LiTl2GaF6 (Fm-3m), compare: mixture | DFT-LDA | theoretical E_g (LDA): 3.97 eV
CaCu2S2 (I4_1/amd), compare: structure | DFT-LDA | theoretical E_g (LDA): 1.34 eV
Ta4MnB5 (Cmcm), compare: mixture | DFT-LDA | theoretical E_g (LDA): 0.00 eV
K2GdCuMo2O10 (P-1), compare: mixture | DFT-LDA | theoretical E_g (LDA): 1.01 eV